## ordered Sn0.25Si0.75 [#44]
r2SCAN+rVV10 results
computed band gap: 0.31 eV